DFT results

transition-state theory on rev-vdW-DF2//r²SCAN+rVV10 predicts that the reaction GeH4(g) + Cl* → H* + GeH3Cl(g) (exchange with a surface group; the two bonds swap partners) at a surface Si atom on Cl-passivated Si(001)-(2×1) with +3.0% biaxial in-plane strain (2.51 nm² slab cell) (remark: not checked against measurements) has a log10 of the rate of crossing the barrier in s⁻¹ (from the gas at 1 Torr, per free site, 400 °C) of -6.9, a log10 of the rate of crossing the barrier in s⁻¹ (from the gas at 1 Torr, per free site, 600 °C) of -4.5, a log10 of the rate of crossing the barrier in s⁻¹ (from the gas at 1 Torr, per free site, 800 °C) of -3.0 and a log10 of the rate of crossing the barrier in s⁻¹ (from the gas at 1 Torr, per free site, 1000 °C) of -1.9.
LAK ΔSCF on r²SCAN geometries predicts that a Ti atom (bonded to 1 O at 2.02 Å and 5 N at 2.03 to 2.22 Å; bonded to the added O; in the electrode's outer plane against the amorphous HfO2) at interstitial O (2.0 Å into the amorphous HfO2 from the electrode's outer plane) in a stack of HfO₂/SiO₂ (both amorphous) between (001)-oriented TiN electrodes with O added at an areal density of 1.7 nm⁻² (remark: atoms' shifts narrowly missed their lab check; one small model of the interface; includes a wider rearrangement of the stack; atoms move off their sites) has a core-level Ti 2p3/2 binding energy (from the Fermi level, calibrated to one measured line) of 455.56 eV and a core-level Ti 2p binding-energy shift (relative to the mean line inside the electrode without the defect) of 0.56 eV.
r2SCAN meta-GGA predicts that an In atom (bonded to 5 O; 3.90 Å from the defect) at interstitial H (charge -1; as a hydroxyl; nearest metals Zn at 2.6 Å, In at 2.6 Å, Zn at 3.0 Å, In at 3.0 Å and In at 3.2 Å) in In-Ga-Zn oxide (amorphous, 5:1:3 metal atomic ratio) (remark: not checked against measurements; a learned potential made the glass; it may ionize in a larger cell; metals trap two of the electrons, and in HSE06 such forms are almost never as stable as charge +1; includes a lasting rearrangement of the glass; without the cell's charged background, about 0.2 eV higher per unit of positive charge; with the core hole its sign may differ) has an initial-state In 1s binding-energy shift (relative to its element's mean in the defect-free film) of 0.63 eV and an initial-state In 1s binding-energy shift (relative to the same atom without the defect) of 0.09 eV.
PBE0-D4//rev-vdW-DF2 gives gaseous WSF4 in the saturated vapor over solid WSF4 (chain structure, space group Pca21, 8 formula units per primitive cell) (remark: the same calculation in rev-vdW-DF2 missed its lab check on differences between like compounds; melting and decomposition are ignored) a mole fraction (at the temperature where the vapor pressure is 1 Torr) of 1.
r²SCAN + a Boltzmann size-effect model predicts that Heusler Ru₂NbAl (single-crystalline, (111) top surface, I ∥ [10-1], specularity parameter p = 0 at all surfaces) (remark: not checked against measurements; its bulk resistivity comes from a calculation that missed its lab check; it has a gap in HSE06, so may be no metal) has a square-wire resistivity at 295 K (5 nm wide) of 529 μΩ cm, a square-wire resistivity at 295 K (10 nm wide) of 292 μΩ cm and a square-wire resistivity at 295 K (20 nm wide) of 171 μΩ cm.
r²SCAN (VASP) gives C on Ga's site at the intrinsic stacking fault on (111) in GaP (space group F-43m) (charge +1) (remark: not checked against measurements; uncertain by about 0.005 eV from the potential step across the fault) a segregation energy (on the site nearest the fault plane, negative if bound, from the side of the polar fault on which the guest's energy is lower) of 0.023 eV and a segregation energy (on the lowest site near the fault, negative if bound, from the side of the polar fault on which the guest's energy is lower) of -0.027 eV.
r²SCAN + a Boltzmann-Landauer line model predicts that a polycrystalline C11b MoSi2 interconnect line with no liner (AR = 2 (depth/width), T = 295 K, fully diffuse walls (p = 0), grain size equal to line width) (remark: not checked against measurements; some of the line model's inputs missed their lab checks; the grain boundaries' resistance may depend on the cell; the grain boundaries' resistance may not be converged) has a resistance per length (8 nm wide trench) of 35400 Ω/μm, a resistance per length (10 nm wide trench) of 18300 Ω/μm, a resistance per length (15 nm wide trench) of 5540 Ω/μm, a resistance per length (20 nm wide trench) of 2390 Ω/μm and a resistance per length (50 nm wide trench) of 171 Ω/μm.
LC-ωPBE-D3(BJ)/SMD//B3LYP-D4 with no outer waters and a literature proton hydration energy predicts that the formation of [Sb(OH)₂(H₂O)₂]⁺(aq) from [Sb(OH)(H₂O)₄]²⁺(aq) with release of H⁺ and H₂O into solution (remark: the same calculation in ωB97M-V/SMD missed its lab check; the method's mean absolute error on like measurements is 4.1 log units) has a pKa at 25 °C of -8.1.
r²SCAN + a Boltzmann size-effect model predicts that B33 ZrAl (single-crystalline, (101) top surface, in-plane current with I ⟂ [10-1], specularity parameter p = 0 at all surfaces) (remark: not checked against measurements; its bulk resistivity comes from a calculation that missed its lab check) has a square-wire resistivity at 295 K (5 nm wide) of 101 μΩ cm, a square-wire resistivity at 295 K (10 nm wide) of 74.2 μΩ cm and a square-wire resistivity at 295 K (20 nm wide) of 61.4 μΩ cm.
HSE06 hybrid DFT gives iron at the hafnium position (FeHf) in ordered Hf₀.₅Zr₀.₅O₂ (space group No. 65) (remark: this method missed its lab check on levels) a zero phonon line (hole capture at charge -2) of 3.05 eV, a relaxation energy (hole capture at charge -2) of 1.07 eV, a mean phonon energy (hole capture at charge -2) of 72 meV, a lower bound on the Huang Rhys factor (hole capture at charge -2) of 14.9, a classical barrier to nonradiative capture (hole capture at charge -2) of 0.92 eV and an emission peak if radiative (hole capture at charge -2) of 1.98 eV.
PBEsol ΔSCF on r²SCAN+rVV10 geometries gives a surface Co atom (bonded to 9 Co, and to 2 C and Mo of the adsorbate; 0.2 Å above the adsorbate-free surface's top heavy atom) beside intact adsorbed Mo(CO)6 on pristine Co(0001) (θ = 1.19 nm⁻²) (remark: its lab check passed, but had no case like this; at best metastable, as a reacted form is lower; about the mean of a spin-split line) a core-level Co 2p3/2 binding-energy shift (relative to the substrate's own line) of -0.09 eV.
scalar-relativistic LDA predicts that an isolated pair of neutral B and I atoms (lowest electronic state found, relative to the separate atoms) (remark: not checked against measurements) has an interaction energy (0.2 Å apart) of 5118.8 eV, an interaction energy (0.25 Å apart) of 3199.9 eV, an interaction energy (0.3 Å apart) of 2108.2 eV, an interaction energy (0.35 Å apart) of 1462.8 eV, an interaction energy (0.4 Å apart) of 1060.1 eV and an interaction energy (0.45 Å apart) of 789.0 eV.